LaMo6Te8 (R-3), (11-20) surface; r2SCAN meta-GGA; work function 5.01 eV
Mn6AlSi (P4/mmm), (112) surface; r2SCAN meta-GGA; work function 4.59 eV
Hf2Cd2N (0001) (P-3m1); DFT-LDA; work function 4.65 eV
MgNiW4N8 (001) (P2/m); r2SCAN meta-GGA; work function 2.72 eV
Mn7Si2B6 (111) (Pmmn); r2SCAN meta-GGA; work function 4.78 eV
BaAu3Ga4 (113) (P4/mmm); r2SCAN meta-GGA; work function 3.50 eV
LaC7 (001) (C2/m); r2SCAN+D4; work function 3.50 eV
Co6Pt2Si (001) (Cmcm); r2SCAN meta-GGA; work function 4.91 eV
PdRuSbTe3 (001) (P2_1); r2SCAN+rVV10; work function 4.70 eV
ScPt5Si (113) (P4/mmm); r2SCAN meta-GGA; work function 5.10 eV
Lu4Hf6Ga2N5 (203) (C2/m); DFT (PBEsol); work function 3.48 eV
Cu2NS4 (010) (Pca2_1); r2SCAN+rVV10; work function 5.15 eV
RuSO4 (Cmcm), (201) surface; r2SCAN meta-GGA; work function 5.61 eV
Pd4PtIn2Al (041) (Pbam); r2SCAN+rVV10; work function 4.79 eV
Ru2AlSi2 (102) (P4/mmm); r2SCAN meta-GGA; work function 4.77 eV
RaPdSi (100) (P2_13); r2SCAN meta-GGA; work function 2.75 eV
InTh5Te4 (P2/m), (115) surface; r2SCAN+rVV10; work function 2.93 eV
Mg2Hf5B8 (P-3m1), (0001) surface; r2SCAN meta-GGA; work function 4.20 eV
Ca2Rh3Si (10-11) (R-3m); r2SCAN meta-GGA; work function 2.59 eV
Mn4ScN5 (I4/m), (310) surface; r2SCAN meta-GGA; work function 3.40 eV
Ni20As17Te8 (P-3m1), (0001) surface, no spin; r2SCAN meta-GGA; work function 4.40 eV
Y6Hf12Ga4N9 (001) (C2/m); r2SCAN meta-GGA; work function 3.08 eV
VRu3Ir3 (21-30) (P6_3/m); r2SCAN meta-GGA; work function 4.92 eV
IrCuBe2 (110) (Fm-3m); r2SCAN meta-GGA; work function 5.07 eV